Relaxed structures from a DFT study of Nb on Si's site at the Si core of the basal 90° Shockley partial in SiC (P63mc)

They can include metastable forms and reference structures, such as a clean host or a free molecule. Learned potentials proposed many of the starting structures, and made any amorphous part.

The defect in the dipole's cell (C448NbSi447, charge -1, net moment 2 μB), relaxed in r2SCAN:
896
Lattice="19.5527 -20.1928 -1.5565 17.7566 20.1928 1.5522 0 0 12.3107" pbc="T T T"
Si 8.973 -2.386 -0.185
C 8.887 -5.506 -0.063
C 26.375 -2.794 -0.099
C 17.594 -17.96 -0.013
Si 19.381 -17.34 -0.009
C 19.463 -15.447 -0.01
Si 15.949 -14.787 -0.01
Si 21.248 -14.823 -0.012
C 15.975 -12.898 -0.011
C 21.285 -12.921 -0.014
Si 14.208 -12.274 -0.011
Si 19.513 -12.287 -0.012
Si 24.854 -12.307 -0.02
C 14.203 -10.4 -0.012
C 19.517 -10.397 -0.012
C 24.863 -10.397 -0.015
Si 12.427 -9.792 -0.013
Si 17.739 -9.765 -0.011
Si 23.077 -9.76 -0.013
Si 28.431 -9.749 -0.016
C 12.407 -7.917 -0.019
C 17.711 -7.874 -0.011
C 23.059 -7.858 -0.011
C 28.439 -7.819 -0.009
Si 8.881 -7.356 -0.035
Si 14.165 -7.283 -0.012
Si 19.48 -7.243 -0.011
Si 24.839 -7.21 -0.012
Si 30.234 -7.192 -0.019
C 14.122 -5.406 -0.009
C 19.42 -5.354 -0.01
C 24.788 -5.32 -0.01
C 30.266 -5.283 -0.027
Si 10.641 -4.888 -0.019
Si 5.41 -4.814 -0.021
Si 15.866 -4.749 -0.007
Si 21.185 -4.71 -0.012
Si 32.09 -4.676 -0.017
Si 26.568 -4.642 -0.02
C 10.65 -3.056 -0.009
C 5.495 -2.927 -0.019
C 15.764 -2.857 0
C 21.061 -2.815 -0.016
C 32.221 -2.776 -0.038
Si 13.982 -2.254 0.003
Si 3.796 -2.238 0.01
Si 19.251 -2.2 -0.007
Si 24.581 -2.136 -0.024
Si 30.439 -2.09 -0.028
C 13.78 -0.365 0.027
C 19.045 -0.313 -0.003
C 36.027 -0.3 -0.006
C 4.062 -0.345 0.071
Si 5.936 0.244 0.122
Si 11.988 0.23 0.07
Si 27.206 0.477 0.416
Si 9.405 0.205 1.201
C 8.072 -3.029 1.363
Si 25.101 0.484 1.417
C 8.969 2.097 1.413
C 20.243 -17.978 1.534
C 22.125 -15.465 1.529
C 16.817 -15.426 1.528
Si 18.591 -14.805 1.528
Si 23.924 -14.849 1.521
C 13.329 -12.878 1.529
C 18.626 -12.91 1.527
C 23.955 -12.938 1.52
Si 16.859 -12.279 1.527
Si 22.178 -12.296 1.525
C 11.547 -10.411 1.527
C 16.858 -10.396 1.527
C 22.186 -10.399 1.526
C 27.539 -10.404 1.521
Si 9.771 -9.811 1.524
Si 15.081 -9.776 1.527
Si 20.403 -9.764 1.527
Si 25.76 -9.748 1.523
C 9.762 -7.945 1.511
C 15.056 -7.893 1.526
C 20.379 -7.866 1.529
C 25.757 -7.826 1.527
Si 11.525 -7.327 1.526
Si 16.817 -7.257 1.528
Si 22.154 -7.231 1.528
Si 27.545 -7.156 1.532
C 6.257 -5.458 1.516
C 11.504 -5.465 1.529
C 16.761 -5.372 1.531
C 22.096 -5.339 1.529
C 27.54 -5.21 1.541
Si 8.029 -4.879 1.457
Si 13.236 -4.787 1.529
Si 18.515 -4.727 1.531
Si 23.87 -4.686 1.529
Si 29.418 -4.605 1.529
C 2.897 -2.871 1.541
C 13.162 -2.896 1.541
C 18.397 -2.834 1.533
C 23.736 -2.792 1.531
C 29.677 -2.753 1.528
Si 6.375 -2.359 1.526
Si 11.393 -2.31 1.526
Si 16.6 -2.217 1.541
Si 21.916 -2.182 1.53
Nb 27.587 -2.197 1.549
Si 33.143 -2.167 1.527
C 21.68 -0.297 1.529
C 33.386 -0.272 1.503
Si 19.887 0.325 1.539
Si 35.178 0.34 1.525
Si 29.992 0.44 1.536
C 14.379 2.179 1.549
C 19.721 2.219 1.542
Si 5.187 2.799 1.544
Si 10.752 2.76 1.515
Si 16.152 2.822 1.545
Si 21.469 2.86 1.541
Si 31.882 2.914 1.545
C 5.253 4.699 1.535
C 10.688 4.663 1.53
C 16.067 4.714 1.542
C 21.395 4.747 1.546
C 31.937 4.797 1.544
Si 7.059 5.312 1.508
Si 12.47 5.32 1.539
Si 17.838 5.355 1.543
Si 28.428 5.452 1.55
C 7.079 7.233 1.526
C 12.444 7.231 1.54
C 17.798 7.251 1.543
C 23.119 7.277 1.548
C 28.426 7.32 1.544
Si 10.654 7.861 1.537
Si 16.013 7.872 1.543
Si 21.343 7.883 1.545
Si 26.651 7.91 1.549
C 10.657 9.779 1.54
C 16.007 9.766 1.543
C 21.329 9.762 1.543
C 26.643 9.773 1.539
Si 14.229 10.407 1.543
Si 19.559 10.394 1.543
Si 24.867 10.379 1.541
C 24.865 12.247 1.535
C 14.253 12.313 1.545
C 19.573 12.286 1.544
Si 16.041 12.933 1.545
Si 21.348 12.896 1.542
C 16.102 14.826 1.548
C 21.392 14.779 1.543
Si 17.897 15.451 1.549
Si 16.271 17.997 1.55
C 11.153 -0.42 1.592
C 1.356 -0.316 1.551
C 16.384 -0.33 1.558
Si 3.159 0.303 1.568
Si 14.566 0.286 1.582
C 3.361 2.195 1.551
C 30.124 2.327 1.561
C 24.919 2.357 1.555
Si 26.674 2.967 1.604
C 26.668 4.834 1.575
Si 23.15 5.395 1.552
C 18.019 17.347 1.554
C 6.748 -0.523 1.758
C 28.283 -0.132 1.761
C 8.279 -0.527 2.471
Si 8.808 -2.358 2.905
Si 8.88 -7.343 3.046
C 8.876 -5.482 3.02
Si 10.615 -4.833 3.049
C 24.38 -0.248 3.013
C 30.868 -0.222 3.033
Si 7.944 2.722 2.971
C 7.957 4.645 3.025
C 17.59 -17.96 3.069
Si 19.377 -17.339 3.071
C 19.46 -15.446 3.068
Si 15.956 -14.779 3.068
Si 21.246 -14.822 3.067
C 15.98 -12.894 3.067
C 21.284 -12.921 3.065
Si 14.209 -12.276 3.069
Si 19.512 -12.288 3.067
Si 24.856 -12.308 3.057
C 14.205 -10.403 3.067
C 19.516 -10.397 3.067
C 24.864 -10.397 3.062
Si 12.429 -9.796 3.065
Si 17.738 -9.767 3.067
Si 23.078 -9.759 3.064
Si 28.431 -9.748 3.06
C 12.413 -7.927 3.06
C 17.711 -7.875 3.068
C 23.062 -7.855 3.066
C 28.439 -7.818 3.069
Si 14.167 -7.284 3.063
Si 19.479 -7.244 3.068
Si 24.842 -7.206 3.066
Si 30.235 -7.192 3.073
C 14.125 -5.407 3.064
C 19.419 -5.355 3.07
C 24.795 -5.312 3.069
C 30.269 -5.283 3.084
Si 5.411 -4.82 3.065
Si 15.865 -4.747 3.07
Si 21.183 -4.711 3.069
Si 32.096 -4.681 3.076
Si 26.575 -4.629 3.107
C 5.5 -2.942 3.073
C 10.573 -2.937 3.056
C 15.761 -2.853 3.077
C 21.055 -2.819 3.071
C 32.238 -2.792 3.097
Si 3.791 -2.248 3.08
Si 13.973 -2.247 3.085
Si 19.248 -2.201 3.074
Si 24.614 -2.135 3.07
Si 30.473 -2.085 3.063
C 13.694 -0.365 3.14
C 3.979 -0.349 3.11
C 19.035 -0.316 3.073
C 36.018 -0.298 3.078
Si 5.77 0.241 3.146
Si 0.515 0.323 3.095
Si 17.241 0.311 3.085
Si 22.544 0.353 3.051
Si 32.596 0.374 3.061
C 6.073 2.132 3.067
C 11.661 2.122 3.086
C 17.066 2.205 3.082
C 22.351 2.243 3.082
C 32.733 2.269 3.08
Si 2.495 2.832 3.093
Si 13.452 2.785 3.089
Si 18.823 2.842 3.079
Si 24.076 2.915 3.097
Si 34.501 2.877 3.079
Si 29.293 3.005 3.096
C 13.377 4.684 3.08
C 18.74 4.73 3.081
C 24.032 4.792 3.1
C 29.308 4.859 3.086
Si 9.76 5.284 3.064
Si 15.157 5.337 3.082
Si 20.501 5.37 3.083
Si 25.786 5.435 3.107
Si 31.077 5.441 3.083
C 9.759 7.213 3.074
C 15.122 7.241 3.081
C 20.463 7.26 3.083
C 25.77 7.306 3.091
Si 7.979 7.869 3.068
Si 13.333 7.866 3.081
Si 18.684 7.877 3.082
Si 23.995 7.897 3.086
Si 29.31 7.916 3.083
C 13.332 9.771 3.082
C 18.672 9.765 3.082
C 23.983 9.766 3.08
Si 11.553 10.428 3.08
Si 16.899 10.401 3.082
Si 22.212 10.387 3.081
C 16.92 12.299 3.084
C 22.217 12.268 3.08
C 11.569 12.35 3.083
Si 18.701 12.918 3.084
Si 23.99 12.865 3.074
Si 13.366 12.961 3.083
C 18.758 14.808 3.086
C 13.417 14.86 3.084
Si 20.542 15.427 3.084
Si 15.228 15.473 3.086
C 15.352 17.369 3.088
Si 18.921 17.98 3.095
C 26.4 -2.764 3.22
Si 11.818 0.221 3.187
C 27.543 2.39 3.162
Si 27.913 0.573 3.441
Si 8.341 0.215 4.293
C 8.059 -3.008 4.496
Si 29.993 0.547 4.483
C 8.798 2.083 4.502
C 20.241 -17.977 4.609
C 22.125 -15.463 4.604
C 16.811 -15.432 4.607
Si 18.588 -14.809 4.608
Si 23.923 -14.847 4.596
C 13.324 -12.888 4.608
C 18.624 -12.912 4.606
C 23.955 -12.937 4.596
Si 16.857 -12.28 4.607
Si 22.179 -12.295 4.602
C 11.548 -10.411 4.604
C 16.857 -10.397 4.607
C 22.187 -10.396 4.605
C 27.538 -10.405 4.597
Si 9.771 -9.812 4.599
Si 15.081 -9.775 4.606
Si 20.405 -9.762 4.605
Si 25.758 -9.75 4.602
C 9.762 -7.947 4.584
C 15.055 -7.891 4.604
C 20.382 -7.863 4.607
C 25.755 -7.83 4.605
Si 11.524 -7.324 4.59
Si 16.816 -7.257 4.606
Si 22.159 -7.226 4.606
Si 27.542 -7.174 4.613
C 6.258 -5.465 4.597
C 11.502 -5.459 4.582
C 16.76 -5.372 4.609
C 22.103 -5.333 4.609
C 27.532 -5.253 4.629
Si 8.02 -4.87 4.556
Si 13.242 -4.798 4.603
Si 18.514 -4.727 4.609
Si 23.878 -4.671 4.607
Si 29.336 -4.592 4.597
C 2.9 -2.866 4.622
C 13.176 -2.918 4.612
C 18.395 -2.834 4.613
C 23.742 -2.774 4.619
C 29.338 -2.622 4.585
Si 11.411 -2.364 4.626
Si 6.379 -2.299 4.608
Si 16.601 -2.217 4.617
Si 21.915 -2.178 4.612
Si 33.157 -2.168 4.616
C 1.371 -0.316 4.642
C 16.397 -0.33 4.624
C 21.676 -0.295 4.583
C 33.39 -0.275 4.616
Si 14.591 0.288 4.64
Si 19.883 0.326 4.603
Si 35.178 0.341 4.622
Si 25.118 0.382 4.596
C 3.375 2.19 4.635
C 14.395 2.182 4.623
C 19.716 2.22 4.617
C 24.962 2.283 4.633
C 30.157 2.401 4.628
Si 10.683 2.688 4.598
Si 5.207 2.784 4.628
Si 16.16 2.826 4.621
Si 21.462 2.861 4.617
Si 31.904 2.942 4.62
C 10.656 4.623 4.609
C 5.26 4.689 4.615
C 16.071 4.715 4.619
C 21.393 4.748 4.622
C 31.949 4.815 4.621
Si 7.066 5.298 4.587
Si 12.453 5.3 4.615
Si 17.841 5.356 4.62
Si 23.143 5.408 4.627
Si 28.428 5.447 4.633
C 7.081 7.225 4.603
C 12.435 7.22 4.617
C 17.799 7.252 4.621
C 23.115 7.285 4.625
C 28.426 7.316 4.625
Si 10.652 7.862 4.613
Si 16.014 7.872 4.62
Si 21.341 7.886 4.622
Si 26.651 7.909 4.627
C 10.657 9.779 4.617
C 16.007 9.767 4.62
C 21.327 9.764 4.62
C 26.642 9.771 4.617
Si 14.23 10.41 4.62
Si 19.558 10.395 4.621
Si 24.868 10.38 4.618
C 14.253 12.316 4.621
C 19.572 12.285 4.622
C 24.866 12.252 4.612
Si 16.041 12.934 4.623
Si 21.347 12.896 4.62
C 16.101 14.827 4.625
C 21.391 14.777 4.621
Si 17.896 15.452 4.626
C 18.018 17.35 4.633
Si 16.268 17.997 4.632
Si 27.338 -2.06 4.672
C 6.597 -0.402 4.687
Si 3.187 0.299 4.667
Si 26.676 2.973 4.678
C 26.664 4.835 4.653
C 11.022 -0.534 4.836
C 26.896 -0.223 4.787
C 9.481 -0.554 5.513
Si 8.973 -2.386 5.971
C 17.59 -17.963 6.143
Si 19.378 -17.341 6.147
C 19.461 -15.448 6.146
Si 15.942 -14.795 6.145
Si 21.247 -14.823 6.144
C 15.971 -12.904 6.145
C 21.285 -12.921 6.142
Si 14.206 -12.276 6.145
Si 19.513 -12.288 6.144
Si 24.854 -12.307 6.134
C 14.202 -10.401 6.143
C 19.517 -10.397 6.144
C 24.863 -10.397 6.14
Si 12.426 -9.792 6.142
Si 17.739 -9.766 6.145
Si 23.081 -9.754 6.142
Si 28.433 -9.756 6.138
C 12.407 -7.917 6.137
C 17.712 -7.874 6.145
C 23.069 -7.845 6.144
C 28.442 -7.832 6.144
Si 8.881 -7.356 6.121
Si 14.165 -7.283 6.143
Si 19.481 -7.242 6.145
Si 24.853 -7.194 6.144
Si 30.234 -7.197 6.135
C 8.887 -5.506 6.093
C 14.121 -5.406 6.146
C 19.42 -5.353 6.148
C 24.819 -5.284 6.149
C 30.261 -5.282 6.13
Si 10.641 -4.888 6.136
Si 5.411 -4.814 6.134
Si 15.865 -4.748 6.148
Si 21.184 -4.708 6.147
Si 32.084 -4.683 6.141
C 10.65 -3.056 6.146
C 5.496 -2.927 6.136
C 32.173 -2.779 6.137
Si 30.376 -2.103 6.118
C 24.229 -0.262 6.103
C 30.663 -0.213 6.088
Si 22.485 0.346 6.129
Si 32.511 0.373 6.128
C 11.688 2.123 6.141
Si 7.955 2.726 6.09
C 7.96 4.648 6.125
Si 9.761 5.287 6.143
Si 7.979 7.869 6.144
Si 26.614 -4.612 6.182
C 15.762 -2.857 6.155
C 21.054 -2.814 6.15
Si 13.981 -2.253 6.158
Si 3.797 -2.238 6.166
Si 19.246 -2.199 6.153
Si 24.622 -2.12 6.164
C 13.779 -0.365 6.182
C 4.063 -0.345 6.227
C 19.043 -0.313 6.154
C 36.029 -0.301 6.154
Si 11.988 0.23 6.226
Si 0.511 0.324 6.17
Si 17.234 0.311 6.166
C 6.104 2.141 6.183
C 17.064 2.204 6.163
C 22.345 2.243 6.152
C 32.71 2.26 6.159
C 27.52 2.354 6.231
Si 2.492 2.835 6.168
Si 13.464 2.797 6.153
Si 18.824 2.84 6.159
Si 24.069 2.927 6.155
Si 29.274 2.947 6.177
Si 34.49 2.869 6.16
C 13.381 4.691 6.155
C 18.74 4.728 6.16
C 24.029 4.799 6.161
C 29.296 4.822 6.171
Si 15.16 5.341 6.156
Si 20.502 5.369 6.161
Si 25.784 5.438 6.184
Si 31.066 5.425 6.161
C 9.76 7.215 6.151
C 15.124 7.242 6.158
C 20.463 7.26 6.161
C 25.769 7.307 6.17
Si 13.334 7.864 6.155
Si 18.684 7.877 6.16
Si 23.994 7.898 6.164
Si 29.31 7.918 6.161
C 13.334 9.768 6.157
C 18.672 9.764 6.16
C 23.983 9.766 6.158
Si 11.555 10.422 6.157
Si 16.899 10.4 6.16
Si 22.211 10.387 6.159
C 11.575 12.336 6.16
C 16.92 12.299 6.161
C 22.217 12.267 6.158
Si 18.701 12.918 6.161
Si 23.99 12.862 6.153
Si 13.37 12.955 6.163
C 18.758 14.809 6.164
C 13.425 14.851 6.168
Si 20.543 15.429 6.163
Si 15.232 15.47 6.167
C 15.361 17.366 6.176
Si 18.923 17.981 6.176
C 26.556 -2.679 6.256
Si 5.937 0.244 6.277
Si 27.174 0.535 6.521
Si 9.405 0.206 7.357
C 8.073 -3.029 7.518
Si 8.029 -4.879 7.613
Si 25.08 0.527 7.56
C 8.969 2.097 7.568
C 20.242 -17.979 7.688
C 22.125 -15.465 7.684
C 16.812 -15.43 7.683
Si 18.588 -14.808 7.683
Si 23.924 -14.849 7.676
C 13.327 -12.882 7.684
C 18.624 -12.912 7.682
C 23.955 -12.938 7.675
Si 16.857 -12.281 7.682
Si 22.179 -12.294 7.68
C 11.547 -10.412 7.682
C 16.857 -10.398 7.682
C 22.188 -10.395 7.681
C 27.539 -10.407 7.676
Si 9.771 -9.811 7.68
Si 15.081 -9.777 7.682
Si 20.405 -9.762 7.682
Si 25.759 -9.751 7.678
C 9.761 -7.945 7.667
C 15.056 -7.894 7.681
C 20.383 -7.863 7.684
C 25.758 -7.83 7.682
Si 11.525 -7.327 7.681
Si 16.816 -7.257 7.684
Si 22.16 -7.225 7.683
Si 27.547 -7.184 7.686
C 6.257 -5.458 7.671
C 11.504 -5.465 7.684
C 16.76 -5.372 7.686
C 22.105 -5.332 7.684
C 27.553 -5.268 7.695
Si 13.236 -4.787 7.684
Si 18.512 -4.727 7.686
Si 23.88 -4.675 7.685
Si 29.384 -4.65 7.684
C 2.899 -2.872 7.697
C 13.161 -2.896 7.696
C 18.39 -2.834 7.689
C 23.754 -2.783 7.686
C 29.457 -2.755 7.685
Si 6.375 -2.359 7.681
Si 11.392 -2.31 7.681
Si 16.596 -2.217 7.696
Si 21.919 -2.178 7.686
Si 33.123 -2.17 7.682
C 11.153 -0.42 7.747
C 1.358 -0.316 7.707
C 16.382 -0.33 7.714
C 21.684 -0.294 7.686
C 33.376 -0.278 7.66
Si 3.161 0.303 7.723
Si 14.565 0.286 7.738
Si 19.888 0.326 7.696
Si 35.174 0.338 7.682
Si 29.935 0.395 7.683
C 3.362 2.195 7.706
C 14.379 2.18 7.705
C 19.722 2.22 7.697
C 30.09 2.291 7.716
C 24.914 2.381 7.708
Si 5.187 2.799 7.699
Si 10.752 2.76 7.67
Si 16.152 2.823 7.701
Si 21.47 2.861 7.696
Si 31.864 2.894 7.701
C 5.253 4.699 7.69
C 10.688 4.663 7.685
C 16.067 4.714 7.697
C 21.396 4.747 7.701
C 26.667 4.843 7.732
C 31.925 4.782 7.7
Si 7.059 5.312 7.663
Si 12.47 5.319 7.694
Si 17.838 5.355 7.698
Si 23.149 5.398 7.708
Si 28.428 5.455 7.706
C 7.079 7.233 7.68
C 12.444 7.229 7.695
C 17.798 7.251 7.698
C 23.118 7.279 7.704
C 28.426 7.321 7.699
Si 10.655 7.859 7.692
Si 16.013 7.871 7.698
Si 21.343 7.884 7.7
Si 26.651 7.911 7.705
C 10.658 9.775 7.695
C 16.007 9.766 7.698
C 21.329 9.762 7.698
C 26.643 9.774 7.695
Si 14.23 10.406 7.698
Si 19.559 10.394 7.699
Si 24.866 10.379 7.696
C 24.864 12.248 7.691
C 14.254 12.311 7.701
C 19.573 12.285 7.699
Si 16.042 12.931 7.701
Si 21.348 12.896 7.697
C 16.103 14.824 7.705
C 21.392 14.779 7.698
Si 17.897 15.45 7.705
C 18.02 17.346 7.713
Si 16.272 17.996 7.711
Si 27.657 -2.09 7.752
Si 26.668 2.984 7.762
C 6.749 -0.523 7.913
C 28.163 -0.237 7.891
C 8.279 -0.527 8.627
Si 8.808 -2.358 9.061
Si 7.944 2.722 9.127
C 17.588 -17.96 9.22
Si 19.376 -17.339 9.224
C 19.459 -15.446 9.222
Si 15.954 -14.78 9.223
Si 21.246 -14.822 9.221
C 15.979 -12.895 9.223
C 21.284 -12.921 9.218
Si 14.208 -12.277 9.224
Si 19.512 -12.288 9.221
Si 24.856 -12.309 9.212
C 14.205 -10.404 9.222
C 19.517 -10.397 9.221
C 24.865 -10.399 9.217
Si 12.429 -9.797 9.22
Si 17.738 -9.767 9.221
Si 23.081 -9.756 9.22
Si 28.433 -9.757 9.217
C 12.413 -7.928 9.215
C 17.711 -7.875 9.222
C 23.069 -7.846 9.222
C 28.442 -7.833 9.224
Si 8.88 -7.343 9.201
Si 14.167 -7.285 9.218
Si 19.48 -7.243 9.222
Si 24.853 -7.197 9.222
Si 30.234 -7.198 9.229
C 8.876 -5.482 9.176
C 14.125 -5.407 9.219
C 19.418 -5.355 9.223
C 24.82 -5.289 9.221
C 30.262 -5.284 9.238
Si 5.411 -4.82 9.22
Si 10.615 -4.833 9.205
Si 15.864 -4.747 9.225
Si 21.182 -4.71 9.222
Si 32.089 -4.691 9.229
Si 26.616 -4.62 9.221
C 5.501 -2.942 9.228
C 10.573 -2.937 9.211
C 15.759 -2.853 9.233
C 21.048 -2.819 9.217
C 32.191 -2.797 9.233
C 26.561 -2.69 9.196
Si 3.792 -2.248 9.236
Si 13.972 -2.247 9.241
Si 19.244 -2.201 9.225
Si 24.662 -2.125 9.194
Si 30.412 -2.108 9.23
C 19.036 -0.315 9.227
C 36.019 -0.3 9.23
C 24.405 -0.24 9.159
C 30.829 -0.245 9.174
Si 0.516 0.322 9.248
Si 17.241 0.311 9.24
Si 22.551 0.355 9.206
Si 32.574 0.363 9.21
C 6.074 2.132 9.222
C 11.661 2.122 9.241
C 17.067 2.205 9.237
C 22.354 2.244 9.238
C 32.719 2.259 9.233
Si 2.495 2.832 9.248
Si 13.452 2.785 9.244
Si 18.824 2.842 9.234
Si 34.492 2.872 9.233
C 7.957 4.644 9.181
C 13.377 4.683 9.235
C 18.74 4.73 9.236
C 29.303 4.851 9.24
Si 9.76 5.283 9.219
Si 15.157 5.337 9.237
Si 20.502 5.37 9.239
Si 31.072 5.435 9.239
C 9.759 7.211 9.229
C 15.122 7.24 9.237
C 20.463 7.26 9.239
C 25.77 7.307 9.248
Si 7.978 7.867 9.223
Si 13.333 7.864 9.236
Si 18.684 7.877 9.237
Si 23.995 7.897 9.243
Si 29.31 7.916 9.239
C 13.332 9.77 9.237
C 18.673 9.764 9.237
C 23.983 9.766 9.236
Si 11.553 10.425 9.235
Si 16.899 10.4 9.237
Si 22.211 10.387 9.237
C 11.569 12.348 9.238
C 16.921 12.297 9.239
C 22.217 12.268 9.236
Si 18.702 12.917 9.239
Si 23.99 12.865 9.229
Si 13.367 12.956 9.238
C 18.759 14.806 9.242
C 13.416 14.855 9.239
Si 20.543 15.426 9.24
Si 15.226 15.47 9.242
C 15.339 17.368 9.244
C 13.693 -0.365 9.295
C 3.98 -0.35 9.265
Si 5.771 0.241 9.301
Si 11.818 0.221 9.342
C 27.533 2.372 9.308
Si 24.075 2.922 9.26
Si 29.282 2.996 9.252
C 24.031 4.796 9.258
Si 25.785 5.438 9.266
Si 18.924 17.98 9.25
Si 27.883 0.556 9.608
Si 8.341 0.215 10.448
Si 29.985 0.543 10.638
C 9.762 -7.947 10.74
Si 11.524 -7.324 10.745
C 11.502 -5.459 10.737
Si 8.02 -4.87 10.712
C 8.059 -3.008 10.651
C 23.743 -2.775 10.726
Si 21.917 -2.178 10.745
C 21.681 -0.295 10.734
C 8.798 2.083 10.658
Si 7.066 5.298 10.743
C 20.241 -17.976 10.762
C 22.125 -15.463 10.758
C 16.814 -15.429 10.762
Si 18.59 -14.807 10.762
Si 23.923 -14.847 10.751
C 13.324 -12.887 10.763
C 18.626 -12.911 10.76
C 23.955 -12.937 10.751
Si 16.859 -12.279 10.761
Si 22.179 -12.295 10.756
C 11.548 -10.412 10.759
C 16.857 -10.396 10.761
C 22.187 -10.397 10.757
C 27.538 -10.405 10.754
Si 9.771 -9.812 10.755
Si 15.081 -9.775 10.76
Si 20.405 -9.762 10.76
Si 25.758 -9.751 10.756
C 15.055 -7.891 10.759
C 20.381 -7.864 10.76
C 25.754 -7.833 10.76
Si 16.816 -7.257 10.761
Si 22.158 -7.227 10.761
Si 27.542 -7.178 10.759
C 6.258 -5.465 10.753
C 16.76 -5.372 10.763
C 22.102 -5.333 10.759
C 27.531 -5.261 10.763
Si 13.242 -4.798 10.759
Si 18.514 -4.727 10.763
Si 23.878 -4.674 10.756
Si 29.334 -4.596 10.769
C 2.9 -2.866 10.776
C 13.176 -2.918 10.768
C 18.395 -2.835 10.766
C 29.337 -2.627 10.774
Si 11.411 -2.364 10.781
Si 6.379 -2.299 10.764
Si 16.601 -2.217 10.771
Si 33.157 -2.169 10.755
Si 27.327 -2.077 10.802
C 6.597 -0.402 10.843
C 1.371 -0.316 10.796
C 16.397 -0.331 10.778
C 33.385 -0.276 10.758
Si 3.187 0.298 10.822
Si 14.591 0.288 10.795
Si 19.886 0.326 10.757
Si 35.175 0.34 10.77
Si 25.124 0.381 10.762
C 3.376 2.189 10.79
C 14.395 2.182 10.778
C 19.717 2.219 10.772
C 24.961 2.28 10.79
C 30.15 2.395 10.779
Si 10.683 2.688 10.754
Si 5.207 2.784 10.783
Si 16.16 2.825 10.776
Si 21.463 2.861 10.775
Si 31.9 2.939 10.776
Si 26.677 2.96 10.841
C 10.656 4.622 10.765
C 5.26 4.689 10.77
C 16.071 4.715 10.775
C 21.393 4.748 10.777
C 26.665 4.828 10.807
C 31.946 4.812 10.776
Si 12.453 5.299 10.771
Si 17.841 5.356 10.775
Si 23.144 5.407 10.786
Si 28.428 5.443 10.79
C 7.082 7.225 10.759
C 12.436 7.218 10.772
C 17.799 7.251 10.776
C 23.115 7.285 10.781
C 28.426 7.314 10.78
Si 10.653 7.86 10.769
Si 16.014 7.872 10.775
Si 21.341 7.886 10.778
Si 26.651 7.908 10.784
C 10.658 9.775 10.772
C 16.008 9.766 10.776
C 21.328 9.764 10.776
C 26.642 9.771 10.772
Si 14.23 10.408 10.775
Si 19.558 10.395 10.776
Si 24.868 10.38 10.773
C 14.253 12.314 10.776
C 19.573 12.285 10.777
C 24.866 12.252 10.768
Si 16.042 12.932 10.777
Si 21.347 12.895 10.776
C 16.102 14.825 10.778
C 21.392 14.777 10.777
Si 17.897 15.451 10.78
C 18.019 17.349 10.785
Si 16.269 17.996 10.781
C 11.022 -0.534 10.991
C 26.893 -0.241 10.956
C 9.481 -0.554 11.669
C 30.689 -0.197 12.235
Si 7.955 2.725 12.245
C 24.227 -0.267 12.257
Si 0.51 0.324 12.322
Si 17.235 0.311 12.321
Si 22.487 0.346 12.285
Si 32.522 0.379 12.279
C 6.104 2.141 12.339
C 11.688 2.123 12.297
C 17.064 2.204 12.318
C 22.343 2.243 12.309
C 32.719 2.267 12.311
Si 2.492 2.835 12.322
Si 13.464 2.797 12.308
Si 18.824 2.839 12.314
Si 24.073 2.916 12.318
Si 29.274 2.943 12.337
Si 34.495 2.872 12.313
C 7.96 4.648 12.28
C 13.381 4.69 12.311
C 18.74 4.728 12.315
C 24.03 4.792 12.318
C 29.298 4.822 12.325
Si 9.761 5.287 12.299
Si 15.16 5.34 12.312
Si 20.502 5.369 12.317
Si 25.786 5.432 12.34
Si 31.067 5.426 12.317
C 9.76 7.214 12.306
C 15.124 7.242 12.313
C 20.463 7.259 12.317
C 25.77 7.303 12.324
Si 7.979 7.869 12.301
Si 13.334 7.864 12.31
Si 18.684 7.877 12.316
Si 23.995 7.896 12.32
Si 29.31 7.917 12.316
C 13.334 9.768 12.312
C 18.672 9.764 12.315
C 23.983 9.765 12.313
Si 11.555 10.421 12.312
Si 16.899 10.4 12.315
Si 22.212 10.386 12.314
C 11.575 12.336 12.316
C 16.92 12.298 12.317
C 22.217 12.267 12.313
Si 18.701 12.918 12.316
Si 23.991 12.862 12.308
Si 13.37 12.954 12.317
C 18.758 14.809 12.319
C 13.425 14.85 12.319
Si 20.543 15.429 12.318
Si 15.232 15.469 12.318
C 15.361 17.366 12.316
Si 18.923 17.98 12.329
C 27.523 2.335 12.383
